DFT results

rev-vdW-DF2 run on ε-MoO3, sheet, 2-layer finished: energy of cleavage = 0.28 J/m^2